First-principles data

crystal & symmetry & case & measured & theory & result \\
\hline
Ga$_2$AlSbSe$_3$ & Cm, monoclinic & - & - & r²SCAN & theoretical smallest direct gap 0.427 eV \\
BiAsSe$_3$ & P2$_1$/m, monoclinic & - & - & TASK & theoretical smallest direct gap 1.285 eV \\
C$_4$HN$_5$ & P2$_1$/c, monoclinic & uniaxial strain ∥ [100]: +1% & - & evGW0@r2SCAN & theoretical smallest direct gap 7.231 eV \\
C$_{10}$F$_8$ & P2$_1$/c, monoclinic & uniaxial strain ∥ [010]: +1.6% & - & HISS & theoretical smallest direct gap 4.294 eV \\
InAlO$_3$ (indium aluminum oxide) & R3c, rhombohedral & under biaxial strain of -2% in the (10-10) plane & - & HSEsol & theoretical smallest direct gap 4.076 eV \\
Sn$_2$Ta$_2$O$_7$ (tin tantalum oxide) & C2/m, monoclinic & under biaxial strain of +2% in the (001) plane & - & HSE06 & theoretical smallest direct gap 2.907 eV \\
indium vanadate-III & - & - & - & r2SCAN+rVV10 & theoretical smallest direct gap 3.576 eV \\
InGa$_2$Al$_3$P$_6$ (indium gallium aluminum phosphide) & R3, rhombohedral & - & - & mBJ & theoretical smallest direct gap 2.466 eV \\
NaBaHfNbO$_6$ & F-43m, cubic & - & - & LDA & theoretical smallest direct gap 2.429 eV \\
NaLa$_2$TlS$_4$ (sodium lanthanum thallium sulfide) & P2/m, monoclinic & - & - & PBE0 & theoretical smallest direct gap 3.445 eV \\
Cd$_3$HgTe$_4$ (cadmium mercury telluride) & Fmm2, orthorhombic & - & Cd0.75Hg0.25Te (alloy, F-43m): optical gap 1.03 eV (film, electrodeposited, annealed at 300 C, optical absorption) & HSE06 & theoretical smallest direct gap 1.079 eV; direction-averaged hole mass m$_h$ (harmonic mean) 0.177 m_0 \\
GeCu2O4 & C2/c & -1% biaxial strain in the (110) plane & - & r²SCAN & theoretical smallest direct gap 1.426 eV \\